Simulation summary

When an In atom (bonded to 5 O at 2.06 to 2.28 Å) in non-crystalline InGaZnO4 (defect-free, quenched sample 1) is calculated with HSE06 on r²SCAN geometries (remark: such values missed their lab check, which had only other elements; a learned potential made the glass), the quadrupole coupling C_Q of ¹¹⁵In is -182 MHz. We ran HSE06 on r²SCAN geometries on an In atom (bonded to 5 O; 3.40 Å from the defect) at interstitial H (charge -1; as H on metal; nearest metals In at 1.7 Å, In at 2.1 Å, Zn at 2.5 Å, In at 3.2 Å and In at 3.4 Å) in amorphous mixed oxide of indium, gallium and zinc in the atomic proportions 2:1:1 (remark: such values missed their lab check, which had only other elements; a learned potential made the glass; usually not the lowest form at this charge; includes a lasting rearrangement of the glass) and found that its quadrupole coupling C_Q of ¹¹⁵In is 128 MHz.